According to r²SCAN + Landauer transport, interstitial C at the asymmetric 61.9° grain boundary (1 -5 5)/(-7 -1 1) (Σ17) in bcc Mo (site ranked 41 of 64 from the most stable by a learned potential, 0.71 solute atoms per nm²) (remark: this method missed its lab check on pure metals' clean boundaries; may depend on the cell's size) has a specific resistance added to the clean boundary's of 0.044 fΩ m², a specific resistance of 0.996 fΩ m², a mean electron reflection probability (incident from the (1 -5 5) grain) of 53.2 %, a mean electron reflection probability (incident from the (-7 -1 1) grain) of 55.8 % and a Landauer conductance per area of 0.5473 ×10¹⁵ S/m².